Ag3B7O13Cl [F-43c] by hybrid DFT (HSE06) -> largest atomic magnetic moment 0.58 Bohr magnetons, saturation magnetization 0.00 T, min(E_non-FM) − EFM -12 meV per magnetic atom
Ti2BaO4 [Amm2] by r2SCAN+U -> ρ 5.61 g/cc, energy relative to competing phases 44 meV/atom, electronic density of states at the Fermi level N(EF) 0.06 per eV per atom
CoHoB5O10 [P2_1/c] by r2SCAN+U (remark: 4f moments left out; the magnetic order is undecided) -> largest atomic magnetic moment 2.62 Bohr magnetons, saturation magnetization 0.23 T, min(E_non-FM) − EFM 0.0 meV per magnetic atom
AgFeO4Se [P-1] by r2SCAN+U+rVV10 -> ρ 5.48 g/cc, energy relative to competing phases 92 meV/atom
Co3Cu2O5 [P-3m1] by r2SCAN+U -> shear modulus of elasticity 51 GPa, elastic modulus 139 GPa
VBO4 [I4_1/amd] by DFT (r2SCAN) -> bulk modulus 280 GPa
Pt3Se2 [P-1] by r2SCAN+rVV10 -> electronic density of states at the Fermi level N(EF) 0.33 per eV per atom
MoSiO5 [P4/n] by DFT (r2SCAN) -> volume per atom 12.2 Å³/atom
IrTh3H4O4 [Amm2] by the RPA on the volume (on r2SCAN's orbitals) -> volume in the random-phase approximation 11.99 Å³/atom
Y2Rh3AuHg2 [Pmmm], (111) surface by r2SCAN+rVV10 -> surface energy σ 1.64 J m⁻²
Bi4Sn2AuNi [C2/m] by r2SCAN+rVV10 -> calculated band gap Eg 0.00 eV
Co4MnTiGe2 [Amm2], (001) face by DFT (r2SCAN) -> surface energy σ 1.76 J m⁻²
ZnVZr [Pmma] by DFT (r2SCAN) -> heat of formation -0.17 eV/atom
SrMg2Pt [Cmcm] by DFT (r2SCAN) -> bulk modulus 44 GPa
Y7B [Amm2] by DFT (r2SCAN) -> heat of formation -0.10 eV/atom
AlZn2AgO4 [I-42m] by DFT (r2SCAN) -> bulk modulus 140 GPa
Ru2BaO7 [Ama2] by DFT (r2SCAN) (remark: not an altermagnet) -> degree of spin polarisation of a current flowing in the best direction 0.00 %, largest altermagnetic band splitting 0.00 eV, average AM spin splitting 0.000 eV
Ni4CuO5 [I4/m] by r2SCAN+U -> bulk modulus 207 GPa
HgCuF7 [P-1] by DFT (r2SCAN) -> volume per atom 14.7 Å³/atom
Ba3B2 [I4/mmm] by DFT (r2SCAN) -> ρ 3.49 g/cc, E_coh 3.69 eV/atom, electronic density of states at the Fermi level N(EF) 0.61 per eV per atom
NiTiSiO5 [Pnma] by r2SCAN+U -> largest atomic magnetic moment 1.70 Bohr magnetons, saturation magnetization 0.00 T, min(E_non-FM) − EFM -2 meV per magnetic atom
Mo2AlN5 [P-3] by DFT (r2SCAN) -> heat of formation -0.69 eV/atom
NbOsK2O6 [Fm-3m] by hybrid DFT (HSE06) -> largest atomic magnetic moment 1.30 Bohr magnetons, saturation magnetization 0.00 T, min(E_non-FM) − EFM -169 meV per magnetic atom
GaMo2VB4 [Pmmm] by DFT (r2SCAN) -> volume per atom 9.8 Å³/atom